[DFT (r2SCAN)] In2TaO5 [#9]: net spin moment = 0.00 μB/atom
[DFT (r2SCAN)] Cu4MoO5 [#90]: net spin moment = 0.00 μB/atom
[DFT (r2SCAN)] ScMn4C3 [P4/mmm]: ΔEf = 0.02 eV/atom
[r2SCAN+rVV10] La2FeS4 [#11]: largest local moment = 3.13 μ_B, magnetisation μ0M = 0.00 T, energy by which FM order is favored over the best competing order = -83 meV per magnetic atom
[r2SCAN+rVV10] Sb2TeS2 [#160]: net spin moment = 0.00 μB/atom
[DFT (r2SCAN)] La2AlCr2N5 [#63]: ΔEf = -1.12 eV/atom
[DFT (PBEsol)] Ba3Fe2ZrTi2Ge2N6 [#129] (remark: the magnetic order is undecided): largest local moment = 1.38 μ_B, magnetisation μ0M = 0.12 T, modulus of the electron spin polarization P(EF) = 59 %, energy by which FM order is favored over the best competing order = -1 meV per magnetic atom
[PBEsol+DMFT at 600 K with a fixed double counting] V9Mn12InGa2 [#139], double counting: fixed, bands: pbesol, kelvin: 600: DMFT magnetic-ion character of the band-edge states (lesser of the two edge values, 0 if there is no gap or a broad band defines it) = 0.00 %
[DFT (r2SCAN)] Ni3Pd11Sb2 [C2/m], (10-1) surface: surface energy = 1.56 J/m²
[PBEsol+DMFT at 600 K] NbSi2N4 [P63/mmc], double counting: following, bands: pbesol, kelvin: 600: DMFT magnetic-ion character of the band-edge states (lesser of the two edge values, 0 if there is no gap or a broad band defines it) = 0.00 %
[DFT (r2SCAN)] PaNiAg4 [#10]: ΔEf = -0.08 eV/atom
[hybrid DFT (HSE06)] Hg2CdF6 [#64]: theoretical band gap Eg = 3.37 eV
[DFT (r2SCAN)] Ni3Pd5Te [#12]: density = 10.55 g/cm³, E_coh = 4.16 eV/atom, electronic density of states at the Fermi level N(EF) = 0.732 per eV per atom
[DFT (r2SCAN)] In5C3 [#5]: net spin moment = 0.00 μB/atom
[GW (G0W0 from r2SCAN)] Zn2BeSe3 [P31], start: r²SCAN: theoretical band gap Eg = 3.58 eV
[DFT (r2SCAN)] Sc3HfPt4PbBi3 [#215]: net spin moment = 0.00 μB/atom
[DFT (r2SCAN)] BaMg3O4 [#129]: ΔEf = -2.79 eV/atom
[DFT (r2SCAN)] VRhGa2 [#225], no spin: atomic volume = 13.9 Å^3/atom
[DFT (r2SCAN)] BaAu2NbS4 [Cm]: atomic volume = 24.3 Å^3/atom
[r2SCAN+U] Li4Ni3Pd3Nb2O16 [#1]: ΔEf = -1.72 eV/atom
[DFT (r2SCAN)] Y3SiH4 [#123]: atomic volume = 14.2 Å^3/atom
[DFT (r2SCAN)] Ag2HfTiO5 [#35]: ΔEf = -2.35 eV/atom
[PET-MAD, harmonic, on a structure that the potential relaxed and DFT didn't] Cu4GeO4 [#86]: minimum optical mode frequency at Γ from a machine-learning force field (MLFF, imaginary modes negative) = 65 1/cm, ML-potential frequency of the top Gamma-point phonon excluding the LO shift = 727 1/cm, MLIP-predicted frequency of the softest cell-doubling mode (negative for an unstable mode) = 41 1/cm, largest imaginary phonon frequency from a machine-learning potential (given as negative, 0 if none) = 0 1/cm, phonon ω_max (MLIP) = 727 1/cm, mean phonon frequency ⟨ω⟩ (MLIP) = 302 1/cm
[r2SCAN+U] Y3NiO6 [#36]: largest local moment = 1.88 μ_B, magnetisation μ0M = 0.26 T, energy by which FM order is favored over the best competing order = 3 meV per magnetic atom
[r2SCAN+rVV10] SnMoN2 [#164]: ΔEf = -0.28 eV/atom
[r2SCAN+rVV10] La2Co2S5 [#62]: largest local moment = 2.44 μ_B, magnetisation μ0M = 0.00 T, energy by which FM order is favored over the best competing order = -80 meV per magnetic atom
[DFT (r2SCAN)] Sc3Ti12MnC16 [#229]: net spin moment = 0.07 μB/atom
[r2SCAN+rVV10] Sc2Ag3Sb3 [#38]: ΔEf = -0.54 eV/atom
[DFT (PBEsol)] Fe7Co3Al10(212) [#10]: work function Φ = 4.73 eV
[DFT (r2SCAN)] SrGa2Sn3 [#179]: density = 5.54 g/cm³, energy above the lowest-energy combination of other phases = 14 meV/atom, E_coh = 3.21 eV/atom
[DFT (r2SCAN)] ScTi3Pd12 [#229]: net spin moment = 0.00 μB/atom
[DFT (r2SCAN)] GdGaO2 [#4]: density = 7.21 g/cm³, energy above the lowest-energy combination of other phases = 76 meV/atom, E_coh = 5.85 eV/atom, electronic density of states at the Fermi level N(EF) = 0.05 per eV per atom